DFT results

## Co9InSn2 [P4/mmm]
PET-OMat-S (machine-learned potential) results
frequency of the lowest Γ-point optical mode (negative values denote imaginary frequencies): 46.94 cm⁻¹

## Au2CdGeS4 [Pmn21]
PET-OMat-S (machine-learned potential) results
frequency of the lowest Γ-point optical mode (negative values denote imaginary frequencies): 24.86 cm⁻¹

## Zn2GaAl3O8 [Cm]
MACE-MPA-0 (machine-learned potential) results
frequency of the lowest Γ-point optical mode (negative values denote imaginary frequencies): 106.1 cm⁻¹

## CaYZn2Ga4 [Amm2]
PET-MAD-S 1.6 (machine-learned potential) results
frequency of the lowest Γ-point optical mode (negative values denote imaginary frequencies): 83.85 cm⁻¹

## Rb$_{2}$NbVS$_{4}$ (rubidium niobium vanadium sulfide) [#187]
DFT-r2SCAN results
frequency of the lowest Γ-point optical mode (negative values denote imaginary frequencies): 55.26 cm⁻¹

## BaCaMnZn2As2O2 [I4mm]
SevenNet-0 (machine-learned potential) results
frequency of the lowest Γ-point optical mode (negative values denote imaginary frequencies): 48.19 cm⁻¹

## C38H40Cl6N6O2S2 [P-1]
rVV10 results
frequency of the lowest Γ-point optical mode (negative values denote imaginary frequencies): 33.93 cm⁻¹

## SrCu$_{2}$S$_{2}$ (strontium copper sulfide) [#139]
optB88-vdW results
frequency of the lowest Γ-point optical mode (negative values denote imaginary frequencies): 86.13 cm⁻¹

## HfNbO4 [Pc]
SevenNet-0 (machine-learned potential) results
frequency of the lowest Γ-point optical mode (negative values denote imaginary frequencies): 74.22 cm⁻¹

## CoNi5 [C2/m]
PET-OMat-S (machine-learned potential) results
frequency of the lowest Γ-point optical mode (negative values denote imaginary frequencies): 144.1 cm⁻¹

## ScHfPt$_{4}$Si$_{2}$ (scandium hafnium platinum silicide) [#38]
DFT-PBEsol results
frequency of the lowest Γ-point optical mode (negative values denote imaginary frequencies): 69.41 cm⁻¹

## Sn$_{5}$C$_{2}$Ge$_{3}$ [#160]
PET-OMAD-S (machine-learned potential) results
frequency of the lowest Γ-point optical mode (negative values denote imaginary frequencies): 27.12 cm⁻¹